First-principles data

At the mBEEF level, a (110)-oriented TaNbWSi6 surface (Fmm2, #42) (8.0 Å film) shows a work function of 4.89 eV.
According to PBEsol, the (110) surface of Y4RuCu3 (P4/mmm) (9.6 Å film) has a work function of 3.41 eV.
At the MVS level, a free-standing 2D crystal of OsTlOCl4 shows a work function of 6.87 eV.
According to r2SCAN, a (10-10)-oriented Sr2CaAg3 surface (P-3m1, #164) (9.3 Å film) has a work function of 2.72 eV.